compound, space group, system, experiment, method, remark, result
CdO (cadmium oxide), "I4/m, No. 87", "(110) slab, 12.8 Å slab", "CdO (Fm-3m): mean surface energy 0.5 J/m² (rough surface enthalpy from heat of dissolution of powder, heat of solution calorimetry)", HISS, doubtful: it includes the strain energy of another functional's geometry, surface energy per unit area 0.46 J m⁻²
CaAgAsO4, I-4, "(100) surface, 5.6 Å film", -, DFT-HSE06, -, calculated Eg (direct) 4.285 eV
Pd5Ag2Au2Sn3, Imm2, -, -, PET-MAD-S 1.6 (machine-learned potential), -, θD from the mean sound velocity 183.5 K
Sc3BiTe2 (scandium bismuth telluride), "I4/mmm, No. 139", "(110) slab, 5.8 Å slab", -, DFT-HSE06, -, density of states within about 0.2 eV of the Fermi energy 0.592 states/eV per atom
intermetallic AuCuIn2Sn4, "P3m1, No. 156", "neutral Sn on the Cu site, 32-site supercell, all Δμ = 0 relative to the elemental phases", -, optB86b-vdW, doubtful: it includes the strain energy of another functional's geometry, formation enthalpy 0.38 eV
Mg1 Pb3 S3 Se1, "Cm, No. 8", "(010) slab, 10.2 Å slab", -, TASK, -, E_vac − E_CBM 3.01 eV
CaHgBr2 (calcium mercury bromide), "R-3m, No. 166", "(11-20) slab, 6.2 Å slab", -, r2SCAN+SOC, doubtful: it includes the strain energy of another functional's geometry, surface energy per unit area 0.21 J m⁻²
intermetallic Ti3MoAl2, "P-3m1, No. 164", "(10-10) slab, 15.4 Å slab", -, MACE-MPA-0 (machine-learned potential), -, surface energy per unit area 1.98 J m⁻²
HfPd2Si2 (hafnium palladium silicide), "I4/mmm, No. 139", "(100) slab, 3.9 Å slab", -, DFT-r2SCAN, -, mean NN distance 2.442 Å; separation of the film's two opposite outermost atomic planes 2.195 Å; minimum nearest-neighbour distance 2.384 Å
LaCuO2 (lanthanum copper oxide), "P63/mmc, No. 194", "Ni on the Cu site, substituted fraction x = 1/8", -, vdW-DF-C09, -, total spin moment ms of the cell 1 μB; highest spin moment of any atom 0.819 μB
Al2SSe2, Imm2, "(110) surface, 10.8 Å film", -, PET-OMAD-S+D3(BJ) (machine-learned potential), -, surface energy per unit area 0.74 J m⁻²
Hf4VC5, -, "(001) film, about 11 Å thick ({100} on the underlying cubic axes)", -, DFT-PBEsol, doubtful, density of states within about 0.2 eV of the Fermi energy 0.274 states/eV per atom
intermetallic AgCu2Zn3, "P4/mmm, No. 123", "(110) slab, 8.0 Å slab", -, WC, doubtful, density of states within about 0.2 eV of the Fermi energy 0.396 states/eV per atom
intermetallic Mg2Ru2Sn, "P4/mbm, No. 127", -, -, MACE-MPA-0 (machine-learned potential), -, incompressibility 99 GPa
intermetallic Fe2Pt2Ni5, "C2/m, No. 12", -, -, r2SCAN+rVV10, doubtful: it includes the strain energy of another functional's geometry, formation energy per atom -0.08 eV/atom
Zr2Ir6B, P4/mmm, -, -, DFT-HSE06, -, density of states within about 0.4 eV of the Fermi energy 0.291 states/eV per atom